r2SCAN+U+rVV10 predicts that CaMnBr4 (Fdd2, no. 43) has a max. AM spin splitting of 0.19 eV, an average AM spin splitting of 0.032 eV and an altermagnetic (AM) stabilisation energy ΔE = min(E_non-AM) − min(E_AM) of 2.2 meV per magnetic atom. r2SCAN+U gives MnI2 (I-42d, no. 122) a max. AM spin splitting of 0.19 eV and an altermagnetic (AM) stabilisation energy ΔE = min(E_non-AM) − min(E_AM) of 7.4 meV per magnetic atom. r2SCAN+rVV10 gives CsCrF3 (Cc, no. 9) a max. AM spin splitting of 0.14 eV, an average AM spin splitting of 0.028 eV and an altermagnetic (AM) stabilisation energy ΔE = min(E_non-AM) − min(E_AM) of 5.1 meV per magnetic atom. r2SCAN+U gives Co2O(AsO4) (C2/c, no. 15) a max. AM spin splitting of 0.32 eV, an average AM spin splitting of 0.063 eV and an altermagnetic (AM) stabilisation energy ΔE = min(E_non-AM) − min(E_AM) of 23.5 meV per magnetic atom. r2SCAN+U+rVV10 predicts that LiMnI3 (P6322, no. 182) has a max. AM spin splitting of 0.40 eV and an altermagnetic (AM) stabilisation energy ΔE = min(E_non-AM) − min(E_AM) of 4.7 meV per magnetic atom. r2SCAN+U predicts that CrSbO4 (I41md) has a max. AM spin splitting of 0.40 eV, an average AM spin splitting of 0.073 eV and an altermagnetic (AM) stabilisation energy ΔE = min(E_non-AM) − min(E_AM) of 3.2 meV per magnetic atom. r2SCAN+U gives Bi2NiFeO6 (Pc, no. 7) a max. AM spin splitting of 0.15 eV, an average AM spin splitting of 0.031 eV and an altermagnetic (AM) stabilisation energy ΔE = min(E_non-AM) − min(E_AM) of 3.0 meV per magnetic atom. r2SCAN gives K2Mn2MoN4 (P42/nnm) a max. AM spin splitting of 0.75 eV, an average AM spin splitting of 0.287 eV and an altermagnetic (AM) stabilisation energy ΔE = min(E_non-AM) − min(E_AM) of 0.4 meV per magnetic atom. r2SCAN predicts that Na2Fe2TeSe3 (C2, no. 5) has a max. AM spin splitting of 0.39 eV, an average AM spin splitting of 0.080 eV and an altermagnetic (AM) stabilisation energy ΔE = min(E_non-AM) − min(E_AM) of 64.3 meV per magnetic atom. r2SCAN+U gives MnGeO4 (I41md, no. 109) a max. AM spin splitting of 0.31 eV, an average AM spin splitting of 0.056 eV and an altermagnetic (AM) stabilisation energy ΔE = min(E_non-AM) − min(E_AM) of 1.7 meV per magnetic atom.